Crystal & Space group & System & Theory & Remark & Result \\
\hline
NaCl-type SnTe & - & uniaxial [111] strain of +0.5% & mBJ & - & median energy of optical excitations 1.571 eV \\
Mg2Ta2O7 & C2/m & - & mBJ & - & median energy of optical excitations 10.38 eV \\
Y$_3$AsS$_3$ & Cm & in the In$_3$AsS$_3$ lattice & r²SCAN & - & median energy of optical excitations 5.124 eV \\
CdI2-type SiS$_2$ & P$\bar{3}$m1 & - & mBEEF & - & median energy of optical excitations 7.184 eV \\
Sn$_3$PbO$_8$ & Pm & - & PBEsol & doubtful: two programs disagree under PBEsol & median energy of optical excitations 6.898 eV \\
2H β-GaSe & - & uniaxial [0001] strain of +1% & TASK & - & median energy of optical excitations 5.999 eV \\
CaSbO$_3$ & R$\bar{3}$ & - & LAK & - & median energy of optical excitations 6.867 eV \\
InAlCl$_6$ & C2 & uniaxial [100] strain of +1.5% & r²SCAN+D3(BJ) & - & median energy of optical excitations 10.07 eV; E(ε) − E(0) 0.666 meV per atom; longitudinal stress in uniaxial tension (+) or compression (−) 0.713 GPa \\
cotunnite HfO$_2$ & Pnma & - & SCAN & - & median energy of optical excitations 9.397 eV \\
Zn$_5$CdGeO$_8$ & Immm & - & PBEsol & - & median energy of optical excitations 7.545 eV \\
Pb$_2$AlTaO$_6$ & P4/mmm & in the Pb$_2$FeTaO$_6$ lattice & rMS-RPBEl & - & median energy of optical excitations 5.848 eV \\
Ba$_3$ZnO$_4$ & Amm2 & - & mBJ & - & median energy of optical excitations 9.515 eV \\
Rb4NaLiB2P4 & Cm & on the lattice of K4NaLiB2P4 & PBEsol & - & median energy of optical excitations 4.153 eV \\
CsAgCdTe2 & I-4m2 & - & G0W0+BSE & - & median energy of optical excitations 4.787 eV \\
Bi2O2S & Pnnm & - & HSE06 & - & median energy of optical excitations 4.928 eV \\
4H-Ge & - & [11$\bar{2}$0], [1$\bar{1}$00] shear strain component = +3% & r²SCAN & - & median energy of optical excitations 3.423 eV; E(ε) − E(0) 3.563 meV per atom; shearing stress 1.707 GPa \\
HgCd$_7$S$_6$Se$_2$ & P3m1 & - & r²SCAN & - & median energy of optical excitations 5.635 eV \\
Mg4ZnHgAs4 & P3m1 & -4.5% uniaxial strain along [0001], other dimensions held & TPSS & - & median energy of optical excitations 3.091 eV; E(ε) − E(0) 15.96 meV per atom; longitudinal stress in uniaxial tension (+) or compression (−) -4.995 GPa \\
BaAlInPo$_4$ & P4$_2$22 & - & PBEsol & - & median energy of optical excitations 3.104 eV; ΔE vs. I222 order 1.972 meV per atom \\
HgSnSeTe & P6$_3$mc & under 4.5 GPa & LAK & doubtful: so small a gap may close between the k-points & median energy of optical excitations 3.260 eV \\
Mg$_3$Al$_2$P$_4$ & C2/c & under 1.5 GPa & mTASK & - & median energy of optical excitations 6.292 eV \\
BaHfS$_3$ & R$\bar{3}$ & - & TASK & - & median energy of optical excitations 7.144 eV \\
zinc-blende MgTe & - & - & HSE06+BSE & - & median energy of optical excitations 4.411 eV \\
BaSc2Te4O12 & P-1 & -3.6% uniaxial strain along [100] & mBEEF & - & median energy of optical excitations 7.761 eV \\